DFT results

We ran rev-vdW-DF2//r2SCAN+rVV10 on the reaction Co(CO)3(NO) → Co(CO)3* + NO* on clean (100) surface of TiN (cell footprint 1.16 nm²) (remark: not checked against measurements) and found that its reaction energy (from the separated reactants to the adsorbed products, with the surface annealed) is -2.33 eV.

When the reaction AlH3(NMe3) → AlH2(NMe3)* + H* (AlH3(NMe3) = trihydrido(trimethylamine)aluminium) at a full inhibitor layer of (dimethylamino)trimethylsilane (bound by SiMe3(NMe2) → SiC5H14N* + ½ H2; 1.9 per nm²), less one molecule per cell, on bare ruthenium(0001) (cell footprint 1.57 nm²) is calculated with optB88-vdW//r2SCAN+rVV10 (remark: not checked against measurements), the reaction energy (from the separated reactants to the adsorbed products) is -3.46 eV.

When the reaction O-H* + Ru(dmbd)(CO)3 → O-Ru(CO)3(dmbd·H)* (Ru(dmbd)(CO)3 = tricarbonyl(2,3-dimethylbutadiene)ruthenium) on hydroxylated wurtzite ZnO(0001), with 5.6 bridging OH per nm² (1.08 nm² cell) is calculated with HSE06-D3(BJ)//r2SCAN+rVV10 (remark: not checked against measurements; the polar slab has an unscreened field), the reaction energy (from the separated reactants to the adsorbed products, with the surface annealed) is -0.88 eV.

We ran optB88-vdW//r2SCAN+rVV10 on the reaction N-H* + RuCp2 → N-Ru(C5H5)* + CpH (RuCp2 = bis(cyclopentadienyl)ruthenium) on α-cristobalite SiO2(101) surface with 4.9 NH2 groups per nm² (cell footprint 1.63 nm²) (remark: not checked against measurements; the slab has a lower form; the surface is metastable, as it has a lower form) and found that its reaction energy (from the separated reactants to the adsorbed products) is 0.78 eV, its reaction energy (from the separated reactants to the separated products) is 1.99 eV and its desorption energy of the gaseous product is 1.22 eV.

When the reaction MoCl5 → MoCl4* + Cl* at a full inhibitor layer of trimethoxy(propyl)silane (bound by Si(nPr)(OMe)3 + H* → SiC5H13O2* + CH4O; 2.0 per nm²), less one molecule per cell, on amorphous WO3 with 4.1 OH per nm² (a model of tungsten's native oxide) (1.46 nm² cell) is calculated with rev-vdW-DF2//r2SCAN+rVV10 (remark: not checked against measurements; in the adsorbed product the ligand only bridges to the surface; one patch of a glass that a learned potential made), the reaction energy (from the separated reactants to the adsorbed products) is -0.61 eV.

When the reaction Ru(tmm)(CO)3 → C7H5O3Ru* + H* (by C-H scission; Ru(tmm)(CO)3 = tricarbonyl(trimethylenemethane)ruthenium) on clean (110) surface of NiAl (cell footprint 0.92 nm²) is calculated with optB88-vdW//r2SCAN+rVV10 (remark: not checked against measurements), the reaction energy (from the separated reactants to the adsorbed products, with the surface annealed) is -0.65 eV.

We ran HSE06-D3(BJ)//r2SCAN+rVV10 on the reaction MoF6 → MoF5* + F* on clean, unfunctionalized surface of amorphous HfO2 (cell footprint 1.19 nm²) (remark: not checked against measurements; one patch of a glass that a learned potential made) and found that its reaction energy (from the separated reactants to the adsorbed products, with the surface annealed) is -3.59 eV.

When the reaction HfCl4 → HfCl4 (which only trades Cl with the surface, and is left with no bond to it) on Cl/NH-terminated β-Si3N4(0001) (6.0 Cl nm⁻², 6.0 NH nm⁻²) (cell footprint 1.50 nm²) is calculated with rev-vdW-DF2//r2SCAN+rVV10 (remark: not checked against measurements; a product has no bond to the surface, and might desorb), the reaction energy (from the separated reactants to the adsorbed products) is -0.28 eV.

When the reaction HfCp(NMe2)3 → C11H22HfN3* + H* (by C-H scission; HfCp(NMe2)3 = (cyclopentadienyl)tris(dimethylamido)hafnium) on bare Pt(111) (1.07 nm² cell) is calculated with optB88-vdW//r2SCAN+rVV10 (remark: not checked against measurements; its electronic state is in doubt), the reaction energy (from the separated reactants to the adsorbed products, with the surface annealed) is -2.86 eV.

When the reaction Si-H* + Mo(NtBu)2(NMe2)2 → Si-(Mo(NtBu)2(NMe2)2·H)* (Mo(NtBu)2(NMe2)2 = bis(tert-butylimido)bis(dimethylamido)molybdenum) on Si(100)-(2×1):H with one H per dimer atom (cell footprint 2.36 nm²) is calculated with HSE06-D3(BJ)//r2SCAN+rVV10 (remark: not checked against measurements), the reaction energy (from the separated reactants to the adsorbed products) is -0.98 eV.

When the reaction C4H10O3P* + H2 → BuPO3H2 + H* at a full inhibitor layer of butylphosphonic acid (bound by BuPO3H2 → PC4H10O3* + H*; 3.8 per nm²) on bare C54-TiSi2(001) (1.57 nm² cell) is calculated with RPBE//r2SCAN+rVV10 (remark: r2SCAN+rVV10 missed its lab check on layers' densities and losses; the slab has a lower form), the reaction energy (from the separated reactants to the adsorbed products) is 0.49 eV, the reaction energy (from the separated reactants to the separated products) is 1.36 eV, the reaction energy (from the separated reactants to the separated products, with the surface annealed) is 1.07 eV and the desorption energy of the gaseous product is 0.87 eV.

When the reaction RuCp2 → C10H9Ru* + H* (by C-H scission, and then H2O leaves to the gas, taking the surface's OH with it; RuCp2 = bis(cyclopentadienyl)ruthenium) on amorphous MoO3 with 4.1 × 10¹⁴ OH/cm² (model of Mo native oxide) (cell footprint 1.46 nm²) is calculated with optB88-vdW//r2SCAN+rVV10 (remark: not checked against measurements; a structure isn't fully relaxed; one patch of a glass that a learned potential made), the reaction energy (from the separated reactants to the separated products) is 0.58 eV.

We ran optB88-vdW//r2SCAN+rVV10 on the reaction Ge-H* + SiCl4 → Ge-Cl* + SiHCl3 on Si0.5Ge0.5(100)(2×1) at 1 ML H coverage (one H on each dimer atom) (cell footprint 1.22 nm²) (remark: not checked against measurements; one random arrangement of the alloy) and found that its reaction energy (from the separated reactants to the adsorbed products) is -0.45 eV, its reaction energy (from the separated reactants to the separated products) is -0.05 eV and its desorption energy of the gaseous product is 0.41 eV.

We ran rev-vdW-DF2//r2SCAN+rVV10 on the reaction [C8H18O3P]* + HfCl4 → Cl* + [C8H18O3P]HfCl3* at a full inhibitor layer of octylphosphonic acid (bound by OctPO3H2 → PC8H18O3* + ½ H2; 5.4 per nm²) on bare copper(111) (cell footprint 1.48 nm²) (remark: not checked against measurements) and found that its reaction energy (from the separated reactants to the adsorbed products) is 1.39 eV.

When the reaction [C5H4N]* + MoO2Cl2 → Cl* + [C5H4N]MoO2Cl* at a full inhibitor layer of pyridine (bound by pyridine → C5H4N* + ½ H2; 5.2 per nm²) on bare cubic TaN(100), distorted (cell footprint 1.54 nm²) is calculated with r2SCAN+rVV10 (remark: not checked against measurements; the ideal slab's distortion is peculiar to this cell; the reference layer relaxed to a lower form), the reaction energy (from the separated reactants to the adsorbed products) is 1.38 eV.

When the reaction Si-H* + Hf(OtBu)4 → Si-Hf(OtBu)3* + tBuOH (Hf(OtBu)4 = tetrakis(tert-butoxo)hafnium) on H-terminated 4H-SiC(0001) (one H per surface Si atom) (cell footprint 1.56 nm²) is calculated with HSE06-D3(BJ)//r2SCAN+rVV10 (remark: not checked against measurements; on the hexagonally stacked one of this polytype's two terraces), the reaction energy (from the separated reactants to the separated products) is 0.54 eV.

When the reaction Si2Cl6 → Si(SiCl3)Cl2* + Cl* at a full inhibitor layer of butanethiol (bound by BuSH → C4H9S* + ½ H2; 6.1 per nm²), less one molecule per cell, on bare tungsten(110) (cell footprint 1.48 nm²) is calculated with optB88-vdW//r2SCAN+rVV10 (remark: not checked against measurements; other bonds change too; the reference layer relaxed to a lower form), the reaction energy (from the separated reactants to the adsorbed products) is -0.21 eV.

When the reaction MoCl5 → MoCl4* + Cl* at a full inhibitor layer of aniline (bound by aniline → C6H6N* + ½ H2; 2.4 per nm²) on bare tantalum(110) (cell footprint 1.23 nm²) is calculated with optB88-vdW//r2SCAN+rVV10 (remark: not checked against measurements; a product has no bond to the surface, and might desorb), the reaction energy (from the separated reactants to the adsorbed products) is -2.15 eV.

We ran rev-vdW-DF2//r2SCAN+rVV10 on the reaction O-H* + HfCl4 → O-HfCl3* + HCl at a full inhibitor layer of butylphosphonic acid (bound by BuPO3H2 → PC4H10O3* + H*; 2.8 per nm²) on Co native oxide surface model: wurtzite CoO(0001), 5.7 OH/nm², all bridging (cell footprint 1.40 nm²) (remark: not checked against measurements; other bonds change too; this method nearly closes the oxide's gap) and found that its reaction energy (from the separated reactants to the adsorbed products) is -1.43 eV and its reaction energy (from the separated reactants to the separated products) is -1.10 eV.

We ran optB88-vdW//r2SCAN+rVV10 on the reaction Ta(NtBu)(NMe2)3 → C10H26N4Ta* + H* (by C-H scission; Ta(NtBu)(NMe2)3 = (tert-butylimido)tris(dimethylamido)tantalum) at a full inhibitor layer of (dimethylamino)trimethylsilane (bound by SiMe3(NMe2) → SiC5H14N* + ½ H2; 2.0 per nm²) on bare Mo(110) (1.54 nm² cell) (remark: not checked against measurements; a product has no bond to the surface, and might desorb) and found that its reaction energy (from the separated reactants to the adsorbed products) is 0.02 eV.

When the reaction Ru(C5H5)* + H2 → RuH* + CpH on amorphous TiO2 (4.1 OH/nm²) after O-H* + RuCp2 → O-Ru(C5H5)* + CpH (cell footprint 1.46 nm²) is calculated with optB88-vdW//r2SCAN+rVV10 (remark: not checked against measurements; a structure isn't fully relaxed; one patch of a glass that a learned potential made; the reference surface relaxed to a lower form), the reaction energy (from the separated reactants to the separated products) is 2.97 eV.

When the reaction O-[C3H9Si]* + Hf(NMe2)4 → O-Hf(NMe2)3* + [C3H9Si]NMe2 (Hf(NMe2)4 = tetrakis(dimethylamido)hafnium) at a full inhibitor layer of (dimethylamino)trimethylsilane (bound by SiMe3(NMe2) + H* → SiC3H9* + C2H7N; 2.5 per nm²), less one molecule per cell, on amorphous Si2N2O with surface coverages of 1.7 nm⁻² for NH2, 3.4 nm⁻² for OH and 3.4 nm⁻² for NH (cell footprint 1.18 nm²) is calculated with rev-vdW-DF2//r2SCAN+rVV10 (remark: not checked against measurements; its edge-sharing tetrahedra may be unusually reactive; one patch of a glass that a learned potential made; the slab has a lower form), the reaction energy (from the separated reactants to the adsorbed products) is 0.00 eV and the reaction energy (from the separated reactants to the separated products) is -0.58 eV.

We ran optB88-vdW//r2SCAN+rVV10 on the reaction O-H* + MoCl5 → O-MoCl4* + HCl at a full inhibitor layer of FC6H4NH2 (bound by FC6H4NH2 + OH* → C6H5NF* + H2O; 3.6 per nm²) on amorphous Al2O3 surface with an OH density of 7.2 nm⁻² (cell footprint 1.11 nm²) (remark: not checked against measurements; one patch of a glass that a learned potential made; the slab has a lower form) and found that its reaction energy (from the separated reactants to the separated products) is -0.03 eV.

We ran HSE06-D3(BJ)//r2SCAN+rVV10 on the reaction Ru(acac)2* + H2 → RuH(acac)* + Hacac on AlN(0001), with NH2 on three in four of the top Al atoms and NH3 on the rest, carrying the product of N-H* + Ru(acac)3 → N-Ru(acac)2* + Hacac (cell footprint 1.00 nm²) (remark: not checked against measurements; the gaseous product is hardly bound there; the polar slab has an unscreened field; the precursor's own reaction is doubtful) and found that its reaction energy (from the separated reactants to the adsorbed products) is 0.88 eV.